First-principles data

When Mo(NH2) adsorbed on Mo/N-terminated β-Mo2N(001) is calculated with RPBE//rev-vdW-DF2 (remark: the same calculation in rev-vdW-DF2 missed its lab check), the formation energy, ΔE_form, using solid Mo, NH3 gas and H2 gas as references is 1.18 eV.
When a C substitutional on Si complexed with interstitial H (C_Si–H_i) in β-Si3N4 (space group P63/m) (overall spin moment 1 μB when the defect charge is -2, 0 μB when it is -3, metastable arrangement when it is -2) is calculated with HISS (remark: one charge is never the lowest (negative U); the carrier changes its orbital on the way; such barriers missed their lab check, and real ones can be far lower), the classical electron trapping barrier from configuration-coordinate potential energy curves, defect charge -2 before capture is 0.09 eV, the Marcus barrier for conduction-band electron capture by the -2 charge state is 0.02 eV and the hole capture barrier from Marcus theory (initial charge state -3) is 0.36 eV.
We ran HSE06 on r2SCAN geometries on an O atom (bonded to 3 Ga; 2.49 Å from the defect) at an O vacancy holding one H (charge +1; as H on metal; the missing O was bonded to 3 Ga; nearest metals Ga at 1.8 Å, Ga at 1.8 Å, Ga at 2.6 Å, Ga at 3.1 Å and Ga at 3.4 Å) in amorphous Ga2O3 (remark: such values missed their lab check; a learned potential made the glass) and found that its ¹⁷O quadrupolar coupling constant C_Q is 5.85 MHz.
When gaseous Se(OH)2 (name: dihydroxoselenium) is calculated with ωB97X-D3(BJ), the Se Hirshfeld charge is 0.20 e and the net Hirshfeld charge per coordinated OH group is -0.10 e.
When a freestanding 0.43 nm thick membrane with (112) surface orientation, made of TaP (space group I41md) (Ta-terminated upper face, dissimilar lower face, 4 atomic layers, I ∥ [1-10] at 300 K) is calculated with RPBE on rescaled r2SCAN geometries (remark: not checked against measurements; very sensitive to the Fermi level), the ballistic conductance per unit width for a Fermi level shift of -0.2 eV is 2.95 G₀/nm, the ballistic conductance per unit width for a Fermi level shift of -0.1 eV is 1.36 G₀/nm, the ballistic conductance per unit width for a Fermi level shift of +0.1 eV is 1.04 G₀/nm and the ballistic conductance per unit width for a Fermi level shift of +0.2 eV is 1.83 G₀/nm.
We ran RPBE on rescaled rev-vdW-DF2 geometries on the Hf_Al defect 2.7 Å beneath the Al-terminated (110) surface of γ-TiAl (indices in the basis of the four-atom cell's lattice vectors) (remark: the same calculation in rev-vdW-DF2 missed its lab check on pure metals) and found that its Hf_Al defect formation energy with chemical potentials from solid Hf and solid Al is 1.39 eV and its E_seg (vs. equivalent site 5.5 Å deep, negative when this site is preferred) is 0.01 eV.
We ran RPBE on r2SCAN geometries on slip by 1/3[1-100] on the (0001) plane in Hf (space group P63/mmc) (2% biaxial tensile strain in the plane) (remark: not checked against measurements) and found that its unstable stacking-fault energy, relaxed only along the normal is 458 mJ/m² and its generalized stacking fault energy (GSFE) at the end of the slip path, relaxed only normal to the fault plane is 315 mJ/m².
We ran HSE06 on r2SCAN+rVV10 geometries on aluminum–yttrium co-doped tetragonal Hf0.5Zr0.5O2 (P42/nmc), on 6.25% and 6.25% of cation sites respectively, with 3.12% of O sites vacant as compensation (cell and ions relaxed to zero stress, single Hf14Zr14Al2Y2O62 SQS cell) (remark: not checked against measurements; the tetragonal cell is distorted, and is tetragonal only on average) and found that its calculated Eg (counting any defect levels) is 5.6 eV.
When the reaction Ru(C6H6)(tmm)(g) + H2(g) → Ru(s) + C6H6(g) + 2 C2H4(g) (tmm: trimethylenemethane) is calculated with optB88-vdW//rev-vdW-DF2 (remark: this method missed its lab check, putting depositions too far uphill), the electronic energy change of the reaction, ΔE is -1.30 eV, the reaction free energy ΔG(T = 200 °C, pi = 1 bar for each gas) is -2.15 eV, the reaction free energy ΔG(T = 300 °C, pi = 1 bar for each gas) is -2.34 eV and the reaction free energy ΔG(T = 400 °C, pi = 1 bar for each gas) is -2.53 eV.
We ran rev-vdW-DF2 on single Sb adatom on a free-standing pristine 1H-TaS2 monolayer (remark: the same calculation in r2SCAN+rVV10 missed its lab check) and found that its binding energy at the most stable site, relative to the free atom (positive = bound) is 2.46 eV, its energy at the top of the pass-through barrier, relative to the atom far from the sheet is 2.52 eV, its lowest-energy-site energy with respect to bulk antimony is 0.46 eV and its ETS for penetration vs. bulk Sb is 5.44 eV.
We ran scalar-relativistic LDA on a neutral F atom interacting with a neutral Sr atom in vacuum (lowest state found, E(AB) − E(A) − E(B)) (remark: not checked against measurements) and found that its E_int at R = 1.6 Å is -3.474 eV and its E_int at R = 1.8 Å is -5.890 eV.
We ran r2SCAN on a Si substitutional on Zr complexed with an O vacancy (Si_Zr–V_O) in baddeleyite (ZrO2) (lowest formation energy configuration for each q) (remark: not checked against measurements) and found that its minimum eigenvalue of the elastic dipole tensor P(q = +2), electron chemical potential at the VBM (positive for a defect that expands the host) is -15.7 eV, its intermediate principal value of the elastic dipole tensor (positive = expansive) for charge state +2, Fermi level at the VBM is -5.9 eV and its largest elastic dipole eigenvalue at charge +2, Fermi energy at the valence-band maximum (positive if the lattice expands) is 10.0 eV.
When S bound to the Al vacancy in CuAl2 (space group I4/mcm) (S coordinated by 4 Al and 2 Cu, vacancy formation energy included, S from H2S releasing H2, removed Al referenced to elemental Al) is calculated with r2SCAN (remark: not checked against measurements), the E_sol (no ZPE) is 0.66 eV and the solution energy E_sol including zero-point energy is 0.57 eV.
When the gas-phase dissociation ZnH(SiMe3)⁻ → ZnH⁻ + SiMe3 is calculated with ωB97M-V//ωB97X-D3(BJ) (remark: not checked against measurements; the ion is at best metastable), the dissociation energy (T = 0 K) is 1.94 eV.
We ran PBEsol on r2SCAN geometries on Ti diffusion via vacancies in HfN (space group Fm-3m) (substituting for Hf, as a complex with a vacant Hf site) (remark: not checked against measurements; activation energies built on it missed their lab check) and found that its Em (3D) is 4.35 eV and its highest saddle-point energy for solute jumps, relative to the most stable solute–vacancy pair is 3.83 eV.
When an interstitial H atom in the subsurface layers of the Al/Rh-terminated RhAl(110) slab (8 H adatoms per cell (10.6 nm⁻²), the most weakly bound one moved to its preferred subsurface site no deeper than 2.15 Å while the rest remain adsorbed) is calculated with rev-vdW-DF2, the signed vertical distance of H above the clean slab's top atoms is -0.62 angstrom, the distance between H and the closest Rh atom is 1.71 angstrom, the distance between H and the closest Al atom is 1.90 angstrom, the r(H···H) to the closest other H in the layer is 2.37 angstrom and the q_Bader(H) is -0.45 e.
We ran r2SCAN on r2SCAN+rVV10 geometries on an F atom (bonded to Si of the surface; one of 3 alike) of reacted ClF3 (split into Cl (on Si) and 3 × F (on Si)) on clean Si(100)-p(2×2) with buckled dimers (adsorbed at a surface density of 0.85 × 10¹⁴ per cm²) (remark: other products may be lower) and found that its ground-state Bader charge of F is -0.85 e, its net Bader charge of the core-ionized fluorine atom, core-hole charge included is -0.05 e, its core-hole-induced increase in the adsorbate's Bader electron count (overestimates CT) is 0.17 and its highest minus lowest initial-state F 1s core-level shift (CLS) among like atoms is 0.10 eV.
We ran optB88-vdW//rev-vdW-DF2 on decomposition of adsorbed NH2NH to adsorbed NH2 and adsorbed NH on the Rh(111) surface (remark: not checked against measurements) and found that its reaction energy with each species adsorbed separately is -1.20 eV.
We ran LAK ΔSCF on r2SCAN geometries on the metal atom (of those within 4 Å) whose 1s level changes most at interstitial H (charge +1) in a-InGaZnO (In:Ga:Zn = 3:1:1) (remark: not checked against measurements; a learned potential made the glass; without the cell's charged background, about 0.2 eV higher per unit of positive charge; some sites include a lasting rearrangement of the glass) and found that its mean In 3d core-level binding-energy shift over 11 In sites (relative to the In mean in the defect-free film) is 0.27 eV, its lowest In 3d binding energy shift among 11 In sites with respect to the In average in the defect-free film is 0.06 eV, its In 3d BE shift vs. the defect-free film's In mean (highest of 11 sites occupied by In) is 0.55 eV, its average In 3d binding energy shift of the 4 In atoms coordinated by 5 O, with respect to the In average in the defect-free film is 0.40 eV and its average In 3d binding energy shift of the 6 In atoms coordinated by 6 O, with respect to the In average in the defect-free film is 0.17 eV.
We ran LDA on r2SCAN geometries on the (0001) ESF in Mg (space group P63/mmc) (remark: not checked against measurements) and found that its fault energy per unit area is 58.4 mJ/m².
When an O atom (bonded to 2 Si at 1.65 Å with an angle of 150°; 3.8 Å from the defect's centre; 0.2 Å into the Si0.75Ge0.25 from the interface) at interstitial H (charge +1; 3.8 Å into the Si0.75Ge0.25 from the interface) in a stack of SiO2-capped Si0.75Ge0.25(001) pseudomorphically strained to silicon is calculated with HSE06 ΔSCF (remark: atoms' shifts narrowly missed their lab check; one small model of the interface; the alloy is an ordered stand-in), the XPS binding-energy shift of O 1s from the same atom's defect-free value is 0.43 eV.
When Ca–vacancy pair on the Si sublattice in CaSi (space group Cmcm) is calculated with r2SCAN + transition-state theory with r2SCAN vibrations (remark: this method missed its lab check on diffusion in compounds; uses lower magnetic states in which it wasn't relaxed), the log10(D_defect,c / cm² s⁻¹) at 300 °C is -16.5.
When F substituting for Se in free-standing monolayer 2H-WSe2 is calculated with dielectric-dependent range-separated hybrid r2SCAN (remark: such values missed their lab check), the (+1/0) thermodynamic transition level above the valence band edge is 1.21 eV, the (+1/0) thermodynamic transition level below the conduction band edge is 1.37 eV, the position of the +1/0 defect transition level relative to E_vac is -4.56 eV, the (0/-1) thermodynamic transition level above the valence band edge is 2.22 eV, the (0/-1) thermodynamic transition level below the conduction band edge is 0.35 eV and the position of the 0/-1 defect transition level relative to E_vac is -3.54 eV.
When BCl3_ads on copper (111) is calculated with optB88-vdW//rev-vdW-DF2 (remark: the same calculation in rev-vdW-DF2 missed its lab check), the energy of adsorption (negative = exothermic) is -0.40 eV and the formation energy w.r.t. HCl(g) + BH3(g) + H2(g) is -2.83 eV.